Simulation summary

formula	system	theory	remark	result
Ru 3-mer on Si(111) with a complete CH₃ termination of one CH₃ on every top Si atom	most stable cluster geometry obtained, surface reaction not included	rev-vdW-DF2	the same calculation in r2SCAN+rVV10 missed its lab check; may include a change of the surface itself; an atom lies within the surface; the lowest form lies wholly beneath the top layer; the flat form isn't level	energy per atom relative to the bulk metal 1.26 eV; binding energy per atom against free atoms (positive if bound) 5.90 eV
a 5-atom Nb cluster on monolayer MoTe2	lowest form found, unreacted with the surface	r2SCAN+rVV10	this method missed its lab check	energy per atom relative to the bulk metal 2.54 eV; binding energy per atom against free atoms (positive if bound) 4.22 eV
a 4-atom Al cluster on monolayer 1T-SnS2	lowest form found, unreacted with the surface	PBEsol	the same calculation in r2SCAN+rVV10 missed its lab check; rests on an intact structure that is metastable against reacting with the surface; the flat form isn't level	energy per atom relative to the bulk metal 0.53 eV; binding energy per atom against free atoms (positive if bound) 3.28 eV; energy to split into adsorbed clusters of 2 and 2 atoms 1.60 eV